DFT results

compound & case & method & remark & quadrupole coupling C_Q of ¹¹⁵In [MHz] & field-gradient asymmetry η \\
\hline
amorphous InGaZnO4 of low density (4.75 g/cm³) & In atom (bonded to 5 O; 2.74 Å from the defect) at interstitial H (charge -1; as a hydroxyl; nearest metals In at 2.7 Å, In at 2.8 Å, In at 2.8 Å, Ga at 2.8 Å and Ga at 2.9 Å) & r2SCAN meta-GGA & such values missed their lab check, which had only other elements; a learned potential made the glass; it may ionize in a larger cell; metals trap two of the electrons, and in HSE06 such forms are almost never as stable as charge +1; includes a lasting rearrangement of the glass & -385 & 0.52 \\